Computed values

Calculations on Ca$_{3}$In$_{2}$O$_{6}$ in I4/mmm with r2SCAN yield a hole effective mass (harmonic mean over directions) of 0.907 m₀.

Calculations on AsInO$_{3}$ in Pnma with r2SCAN yield a hole effective mass (harmonic mean over directions) of 2.182 m₀, a shear modulus (VRH average) of 60.86 GPa, an E$_{Hill}$ of 157.0 GPa, a ν$_{VRH}$ of 0.290 and an isotropic aggregate V$_{P}$ of 5.724 km s⁻¹.

With WC, we obtain for K$_{2}$SF$_{2}$Cl$_{4}$ in I4/mmm (fixed K$_{2}$SeF$_{2}$Cl$_{4}$ cell) a hole effective mass (harmonic mean over directions) of 2.004 m₀.

With rVV10, we obtain for C$_{16}$H$_{12}$O$_{2}$Se$_{9}$ in P$\bar{1}$ a hole effective mass (harmonic mean over directions) of 1.806 m₀, a shear modulus (VRH average) of 4.52 GPa, an E$_{Hill}$ of 12.12 GPa and a ν$_{VRH}$ of 0.341.

Calculations on C23H12F3NO6Se4 in P-1 with MS-B86bl yield a hole effective mass (harmonic mean over directions) of 3.331 m₀.

Calculations on Sr$_{2}$HfTiO$_{6}$ in Fm$\bar{3}$m (at 10 gigapascals) with r2SCAN (remark: doubtful) yield a hole effective mass (harmonic mean over directions) of 1.163 m₀.

Calculations on Al2Sn2O7 in C2/c with revTPSS (remark: doubtful) yield a hole effective mass (harmonic mean over directions) of 1.631 m₀.

With PBEsol, we obtain for In$_{4}$AlP$_{3}$Sb$_{2}$ in Imm2 (at 4 gigapascals) (remark: doubtful: the gap is so narrow that the bands may be inverted) a hole effective mass (harmonic mean over directions) of 0.096 m₀.

Calculations on tetragonal CsAuBr2I in I4/mmm, no. 139 with GAM yield a hole effective mass (harmonic mean over directions) of 1.768 m₀.

With MGGAC, we obtain for Cd$_{2}$Hg$_{3}$S$_{2}$Te$_{3}$ in Cm a hole effective mass (harmonic mean over directions) of 0.432 m₀.

Calculations on Hf$_{3}$TiO$_{8}$ in R$\bar{3}$m (at 15 gigapascals) with PBEsol yield a hole effective mass (harmonic mean over directions) of 0.732 m₀.

Calculations on RbCdCl$_{2}$Br in P4/mmm (+2% [001] uniaxial strain) with EV93 (remark: doubtful) yield a hole effective mass (harmonic mean over directions) of 0.667 m₀.

Calculations on Ga2Al2AsSb3 in C2 with PBEsol yield a hole effective mass (harmonic mean over directions) of 0.117 m₀, a shear modulus (VRH average) of 32.16 GPa, an E$_{Hill}$ of 81.14 GPa, a ν$_{VRH}$ of 0.261 and an empirical Vickers hardness estimate of 4.857 GPa.

With LDA, we obtain for C$_{18}$H$_{10}$F$_{3}$NO$_{6}$S$_{4}$ in P$\bar{1}$ (at 1 gigapascals) (remark: doubtful) a hole effective mass (harmonic mean over directions) of 6.736 m₀.

With r2SCAN, we obtain for MgAlInSiO$_{6}$ in R3 a hole effective mass (harmonic mean over directions) of 2.082 m₀.

Calculations on Mg$_{2}$CdI$_{6}$ in C2/m (at 2 gigapascals) with HSE06+D3 (remark: doubtful) yield a hole effective mass (harmonic mean over directions) of 0.825 m₀.